1. Si (Fd-3m) with Al on 3.12% of the Si sites (1.5×10²¹ cm⁻³), periodic array of neutral dopants, at the undoped r2SCAN lattice: r2SCAN meta-GGA (remark: not checked against measurements) calculated change in the band gap from the dopants' lattice strain alone 0.014 eV
2. GaAs (space group F-43m) doped with Te to 1.4×10²¹ cm⁻³ (6.25% substitution of As), neutral dopants in a periodic supercell, undoped r2SCAN lattice parameters: r2SCAN meta-GGA (remark: not checked against measurements; rough, as the carriers share unlike valleys) calculated change in the band gap from the dopants' lattice strain alone -0.209 eV
3. C-doped Ge (Fd-3m, 6.8×10²⁰ cm⁻³, 1.56 at.% substitutional C), neutral dopants in a periodic supercell, undoped r2SCAN lattice parameters: r2SCAN meta-GGA (remark: not checked against measurements) calculated change in the band gap from the dopants' lattice strain alone 0.059 eV
4. N-doped Ge (Fd-3m, 8.1×10²⁰ cm⁻³, 1.85 at.% substitutional N), neutral dopants in a periodic supercell, undoped r2SCAN lattice parameters: r2SCAN meta-GGA (remark: not checked against measurements) calculated change in the band gap from the dopants' lattice strain alone 0.056 eV
5. GaAs:Cd (F-43m, N_Cd = 8.1×10²⁰ cm⁻³, 3.7% of Ga sites), neutral dopants in a periodic supercell, undoped r2SCAN lattice parameters: r2SCAN meta-GGA (remark: not checked against measurements) calculated change in the band gap from the dopants' lattice strain alone -0.061 eV
6. In-doped Si (Fd-3m, 2.3×10²⁰ cm⁻³, 0.463 at.% substitutional In), neutral dopants in a periodic supercell, undoped r2SCAN lattice parameters: r2SCAN meta-GGA (remark: not checked against measurements) calculated change in the band gap from the dopants' lattice strain alone 0.005 eV
7. Bi-doped Ge (Fd-3m, 8.1×10²⁰ cm⁻³, 1.85 at.% substitutional Bi), neutral dopants in a periodic supercell, undoped r2SCAN lattice parameters: r2SCAN meta-GGA (remark: not checked against measurements; rough, as the carriers share unlike valleys) calculated change in the band gap from the dopants' lattice strain alone -0.062 eV
8. Ge-doped Si (Fd-3m, 9.2×10²⁰ cm⁻³, 1.85 at.% substitutional Ge), neutral dopants in a periodic supercell, undoped r2SCAN lattice parameters: r2SCAN meta-GGA (remark: not checked against measurements) calculated change in the band gap from the dopants' lattice strain alone 0.004 eV
9. GaAs (space group F-43m) doped with Be to 1.4×10²¹ cm⁻³ (6.25% substitution of Ga), neutral dopants in a periodic supercell, undoped r2SCAN lattice parameters: r2SCAN meta-GGA (remark: not checked against measurements) calculated change in the band gap from the dopants' lattice strain alone 0.140 eV
10. GaAs:Ge (F-43m, N_Ge = 8.1×10²⁰ cm⁻³, 3.7% of As sites), neutral dopants in a periodic supercell, undoped r2SCAN lattice parameters: r2SCAN meta-GGA (remark: not checked against measurements) calculated change in the band gap from the dopants' lattice strain alone -0.007 eV
11. GaAs:Te (F-43m, N_Te = 6.9×10²⁰ cm⁻³, 3.12% of As sites), neutral dopants in a periodic supercell, undoped r2SCAN lattice parameters: r2SCAN meta-GGA (remark: not checked against measurements; rough, as the carriers share unlike valleys) calculated change in the band gap from the dopants' lattice strain alone -0.115 eV